Computed values

a Si dangling bond (backed by one Ge, one O and one Si) near the interface of HfO2/SiO2 on Si0.75Ge0.25(001) strained to Si, 0.6 Å into the Si0.75Ge0.25 from interface 1, the upper (001) face of Si0.75Ge0.25 against SiO2, total charge 0, reaction: Si-H → bare Si + H on a nearby anion by HISS (remark: one path at one site in one model; the products have a lower arrangement; the same calculation in HSE06 missed its lab check) => barrier height for the reverse reaction 0.10 eV, ΔE = E_final − E_initial 3.45 eV
isolated neutral Ru–Sn diatomic system, for the lowest-energy unrestricted determinant found by scalar-relativistic PBE0 (remark: unlike r2SCAN's) => number of spin-up minus spin-down electrons with the atoms 0.45 Å apart 2, number of spin-up minus spin-down electrons with the atoms 0.6 Å apart 0.00
ZrO2 in space group Pca2₁ (No. 29), (001) film, -2% epitaxial strain by r2SCAN+rVV10 (remark: not checked against measurements) => lattice constant a 5.165 angstrom, unit-cell dimension along the b axis 4.960 angstrom, lattice constant c 5.152 angstrom
scandium silicide ScSi (space group #63), single Si self-diffusion hop by the vacancy mechanism, hop length 3.67 Å, hop vector (0, 0, -1) in units of the lattice vectors a, b, c by RPBE + a wind-force scattering model (remark: the same calculation in r2SCAN missed its lab check; not relaxed in its magnetic state; its sign is often wrong in transition metals) => electron-wind coefficient K = Z*_wind ρ for current along the jump (negative for a push along the electron flow) -228 μΩ·cm
amorphous In-Ga-Zn oxide (In:Ga:Zn = 2:1:2), Zn atom (bonded to 4 O at 1.89 to 2.01 Å), defect-free, quenched sample 1 by LAK on r2SCAN geometries (remark: such values missed their lab check; a learned potential made the glass) => nuclear quadrupole coupling constant C_Q of ⁶⁷Zn 25.5 MHz
InGaZnO4 in the amorphous phase, O atom (bonded to 1 In, 1 Ga and 1 Zn at 1.84 to 2.07 Å), sample 2, generated by quenching, no defect introduced by HSE06 on r2SCAN geometries (remark: such values missed their lab check; a learned potential made the glass) => ¹⁷O C_Q 4.61 MHz
an isolated pair of neutral Sc and Fe atoms, lowest electronic state found, classical scattering by the repulsive part of the potential, by centre-of-mass energy by scalar-relativistic r2SCAN (remark: not checked against measurements) => momentum-transfer cross section at 100 eV 2.82 Å², momentum-transfer cross section at 300 eV 1.77 Å², momentum-transfer cross section at 1000 eV 0.984 Å², momentum-transfer cross section at 3000 eV 0.486 Å²
hydroxylated m-HfO2(-111) with terminal and bridging OH coverages of 2.3 and 2.3 nm⁻², C atom (bonded to N and 2 C; C-N 1.35 Å, C-C 1.40 to 1.41 Å) of intact adsorbed benzotriazole, coverage 0.76 × 10¹⁴ cm⁻² by r2SCAN ΔSCF on r2SCAN+rVV10 geometries (remark: not checked against measurements) => core-level C 1s binding-energy shift (relative to C bonded to N and 2 C in gaseous benzotriazole, 1.36, 1.39 and 1.41 Å from its heavy neighbours) -0.46 eV, initial-state part of the C 1s shift (relative to C bonded to N and 2 C in gaseous benzotriazole, 1.36, 1.39 and 1.41 Å from its heavy neighbours) 0.57 eV, final-state (screening) part of the C 1s shift (relative to C bonded to N and 2 C in gaseous benzotriazole, 1.36, 1.39 and 1.41 Å from its heavy neighbours) -1.03 eV